{"formula": "Li2MgPuSe4", "sg": "P2/m", "xc": "r²SCAN shifted to the HSE06 gap", "index of refraction at 589 nm for light polarized 47° from the c-axis": 2.64, "principal refractive index at 589 nm (28° from a)": 2.88, "refractive index at 589 nm for light polarized along b": 2.97}
{"formula": "Pb3Fe2F12", "sg": "P-1", "xc": "r²SCAN+U shifted to the HSE06 gap", "n(589 nm) at 33° from the b axis": 1.77, "principal refractive index at 589 nm (42° from a)": 1.77, "index of refraction at 589 nm for light polarized 8° from the c-axis": 1.78}
{"formula": "monoclinic FrSbS2", "sg": "C2/c, No. 15", "xc": "r²SCAN+rVV10 shifted to the HSE06 gap", "refractive index at 589 nm for light polarized along b": 2.08, "principal refractive index at 589 nm (10° from a)": 2.30, "index of refraction at 589 nm for light polarized 18° from the c-axis": 2.76}
{"formula": "monoclinic Cr2PdNa3Se6", "sg": "C2/m, No. 12", "xc": "r²SCAN shifted to the HSE06 gap", "index of refraction at 589 nm for light polarized 48° from the c-axis": 2.83, "n(589 nm) at 46° from the b axis": 3.50, "principal refractive index at 589 nm (35° from a)": 3.89}
{"formula": "tetragonal SnHgTl2Se4", "sg": "I-42m, No. 121", "xc": "r²SCAN+rVV10 shifted to the HSE06 gap", "ordinary index no at 589 nm (E ⊥ c)": 3.80, "real part of the refractive index for E ∥ c at 589 nm": 3.86}
{"formula": "orthorhombic FeAc2N3", "sg": "Immm, No. 71", "xc": "r²SCAN shifted to the HSE06 gap", "a-axis refractive index at 589 nm": 2.90, "refractive index at 589 nm for light polarized along b": 4.37, "real part of the refractive index for E ∥ c at 589 nm": 3.79}
{"formula": "monoclinic Ca2Ba3Ge2N6", "sg": "C2/c, No. 15", "xc": "r²SCAN shifted to the HSE06 gap", "index of refraction at 589 nm for light polarized 32° from the c-axis": 2.40, "refractive index at 589 nm for light polarized along b": 2.43, "principal refractive index at 589 nm (21° from a)": 2.44}
{"formula": "Li4SrBr6", "sg": "Cmcm", "xc": "r²SCAN shifted to the HSE06 gap", "a-axis refractive index at 589 nm": 1.85, "refractive index at 589 nm for light polarized along b": 1.84, "real part of the refractive index for E ∥ c at 589 nm": 1.84}